According to r2SCAN, the (100) surface of Sb2O5 (space group C2/c) has an energy change upon H₂O adsorption on a metal or metalloid ion of -1.06 eV, an energy change upon NH₃ adsorption on a metal or metalloid ion of -1.40 eV and a H₂O adsorption energy minus NH₃ adsorption energy on a metal/metalloid cation of 0.34 eV.

At the r2SCAN level, cubic Ca₃MgO₄ (calcium magnesium oxide) (space group #221) shows a mean atomic volume of 12.9 A^3/atom.

According to r2SCAN, Ge2Sb2O9 (space group C2/c) has a high-frequency dielectric constant ε∞ (r2SCAN) of 4.33.

At the r2SCAN level, KZr3O2N2 (space group P63mc) shows a density ρ of 5.90 g/cm^3, a cohesive energy per atom of 6.45 eV/atom and a total DOS at the Fermi energy of 0.469 per eV per atom.

At the r2SCANh level, triclinic Ga₁₅RhSn₈O₄₀ (gallium rhodium tin oxide) (space group #1) shows a computed band gap with SOC of 2.34 eV, a density ρ of 5.95 g/cm^3 and a ΔE vs. competing phases of 89 meV per atom.

At the HSE06 level, trigonal RbZr₂N₃ (rubidium zirconium nitride) (space group #164) shows a computed minimum vertical gap between the valence and conduction bands of 3.16 eV.

At the r2SCAN+rVV10 level, tetragonal AlIn₂LiSb₂Te₂ (space group #113) shows a shear modulus of 18 GPa and a Young's modulus of 46 GPa.

At the the study of adsorption in BEEF-vdW (on RPBE's structures) level, a (210)-oriented surface of cubic PtBaAs (slab: large) shows a Bayesian error estimate σ for the adsorption energy of hydrogen (BEEF-vdW) of 0.11 eV, a BEEF-vdW ensemble standard deviation of the CO adsorption energy of 0.14 eV and a standard deviation of E_ads(H) − E_ads(CO) over the BEEF-vdW ensemble of 0.08 eV.